Computed values

Q: What does r2SCAN give for cubic PdRhYCa (space group F-43m)?
A: The unit-cell parameter a is 6.892 Å.

Task: estimate the PET-OMat-S (machine-learned potential) result for a neutral vacant Y site (14-fold site) in tetragonal NiRu2Y3 (space group P4/mmm) (24-atom cell, from the pure elements) (remark: doubtful: a label or description may not fit the structure that was computed).
Answer: ΔE_f 4.53 eV

Q: What does HSE06 give for a (110) slab of monoclinic Mo2Nb2CN3 (space group P2/m) (10.2 Å film) (remark: doubtful: it includes the strain energy of another functional's geometry)?
A: The surface energy per unit area is 2.58 J m⁻².

Q: What does r2SCAN give for tetragonal BiMgRb (space group P4/nmm) (remark: doubtful)?
A: The hole effective mass (harmonic mean over directions) is 0.445 m₀.

Q: What does r2SCAN give for a neutral vacant As site in monoclinic AgGeAsO5 (space group C2/c) (32-atom cell) (remark: doubtful)?
A: The calculated largest spacing between adjacent energy levels near the Fermi level is 1.065 eV and the calculated occupied-unoccupied gap is 0.257 eV.

Task: estimate the HSE06 result for a (010) slab of monoclinic TaTiO4 (space group P21/c) (9.4 Å film).
Answer: EA 3.96 eV

Task: estimate the r2SCAN result for a (110) slab of tetragonal Ni3PtFe3Mn (space group P4mm) (3.7 Å film).
Answer: surface energy per unit area 2.19 J m⁻²

Q: What does PBEsol give for a (100) slab of tetragonal CuPd2Fe (space group I4/mmm) (5.8 Å film)?
A: The mean density of states in a window of roughly ±0.2 eV centred on E_F is 0.997 states/eV per atom, the spin polarization around the Fermi energy is -75.01 % and the largest single-site spin moment (m_max) is 3.318 μB.

Task: estimate the LDA result for a (100) slab of tetragonal ordered In0.25Ga0.75 (space group I4/mmm) (10.2 Å film) (remark: doubtful: it includes the strain energy of another functional's geometry).
Answer: surface energy per unit area 0.77 J m⁻²

Task: estimate the r2SCAN result for RuCoAl2 (space group P4/mmm).
Answer: mean atomic volume 12.4 Å^3/atom

Q: What does WC give for WC-type niobium nitride?
A: The mean density of states in a window of roughly ±0.4 eV centred on E_F is 0.160 states/eV per atom.

Q: What does HSE06 give for the (110) surface of BaCuSn (space group C2/m) (8.3 Å film)?
A: The vacuum work function is 3.95 eV.

Q: What does PBEsol give for orthorhombic NiCuCoMn (space group Pmmm)?
A: The net spin moment is 1.11 μ_B/atom.

Q: What does r²SCAN-L give for tetragonal Rh3Ru (space group I4/mmm)?
A: The mean density of states in a window of roughly ±0.2 eV centred on E_F is 1.292 states/eV per atom and the mean carrier speed at the Fermi energy is 4.675 10⁵ m/s.

Q: What does HSE06 give for a (11-20) slab of trigonal InAuSb (space group P3m1) (8.1 Å film)?
A: The calculated bandgap energy is 0.00 eV.

Q: What does HSE06 give for CaMg2Zn9 (space group C2/m)?
A: The mean density of states in a window of roughly ±0.4 eV centred on E_F is 0.239 states/eV per atom.